DFT results

orthorhombic BrH₄ILi₂O₂ in Pmm2, [001] axis strained uniaxially by +0.5% by HSE06 => calculated bandgap energy 4.91 eV